Calculations on ordered Hg₀.₂₅Cd₀.₇₅S₀.₂₅Te₀.₇₅ in Amm2, No. 38 with HSE06 yield a formation energy of -0.5 eV/atom. Calculations on MgZn3S2Te2 in R3m with PBEsol yield a formation energy of -0.6 eV/atom. Calculations on Cs3TeO4H in P-43m with HSE06 yield a formation energy of -1.1 eV/atom. Calculations on Sr2SnSiGe in Pm with BEEF-vdW yield a formation energy of -0.5 eV/atom. With LDA, we obtain for HfIrCu₄ in F4̄3m, No. 216 a formation energy of -0.3 eV/atom. With HSE06, we obtain for ZnSn₄SeTe₄ in I4mm, No. 107 a formation energy of -0.3 eV/atom. Calculations on Sc₅InGaN₇ in R3m, No. 160 with PBEsol yield a formation energy of -1.4 eV/atom. Calculations on PtCd₂ in Fm3̄m, No. 225 with r2SCAN yield a formation energy of -0.3 eV/atom.